r2SCAN meta-GGA run on W₂ThSiC (space group Cmcm) finished: crystal density = 12.59 g cm⁻³, energy relative to competing phases = -36 meV atom⁻¹, cohesive energy per atom = 7.26 eV per atom, electronic DOS g(EF) = 0.36 per eV per atom
r2SCAN meta-GGA run on Au₂FeMn₂ (space group I4/mmm) finished: crystal density = 11.86 g cm⁻³, energy relative to competing phases = 191 meV atom⁻¹, cohesive energy per atom = 3.68 eV per atom, electronic DOS g(EF) = 0.52 per eV per atom
r2SCAN+rVV10 run on AlBiSr₂S₅ (space group Pnma) finished: crystal density = 4.28 g cm⁻³, energy relative to competing phases = 20 meV atom⁻¹, cohesive energy per atom = 4.43 eV per atom
r2SCAN meta-GGA run on Sn₂Co₁₂K₃As₃₄ (space group C2/m) finished: crystal density = 6.88 g cm⁻³, energy relative to competing phases = 33 meV atom⁻¹, cohesive energy per atom = 3.49 eV per atom, electronic DOS g(EF) = 0.21 per eV per atom
r2SCAN meta-GGA run on RbBaPtAu2 (space group Cmcm) finished: crystal density = 8.86 g cm⁻³, cohesive energy per atom = 3.63 eV per atom, electronic DOS g(EF) = 0.468 per eV per atom
r2SCAN meta-GGA run on TlPd₂P₂ (space group I4/mmm) finished: crystal density = 7.62 g cm⁻³, energy relative to competing phases = 187 meV atom⁻¹, cohesive energy per atom = 3.63 eV per atom, electronic DOS g(EF) = 0.38 per eV per atom
r2SCAN meta-GGA run on Rb2BeO2 (space group P21/c) finished: crystal density = 3.88 g cm⁻³, energy relative to competing phases = 25 meV atom⁻¹, cohesive energy per atom = 4.13 eV per atom
r2SCAN+U run on V₈Co₃O₂₄ (space group P-1) finished: crystal density = 4.04 g cm⁻³, energy relative to competing phases = 43 meV atom⁻¹
r2SCAN meta-GGA run on KSb(PO4)2 (space group R-3) finished: crystal density = 3.47 g cm⁻³, energy relative to competing phases = -22 meV atom⁻¹, cohesive energy per atom = 4.92 eV per atom
r2SCAN meta-GGA run on Hg₂PdMg (space group I4/mmm) finished: crystal density = 11.99 g cm⁻³, cohesive energy per atom = 1.96 eV per atom, electronic DOS g(EF) = 0.304 per eV per atom
r2SCAN meta-GGA run on Sc₆TeO₁₂ (space group R-3) finished: crystal density = 4.53 g cm⁻³, energy relative to competing phases = -23 meV atom⁻¹, cohesive energy per atom = 6.52 eV per atom
r2SCAN+rVV10 run on LiBiO₄H₂ (space group P2₁/c) finished: crystal density = 6.04 g cm⁻³, energy relative to competing phases = 11 meV atom⁻¹, cohesive energy per atom = 3.80 eV per atom